compound & symmetry & case & method & nearest-neighbour Co–P distance, charge state -2 [Å] & cobalt displacement from the lattice site in the -2 charge state [Å] \\
\hline
Ga3AlP4 & P-43m, No. 215 & Co(Al), ordered phase of the alloy & r2SCAN & 2.25 & 0.12 \\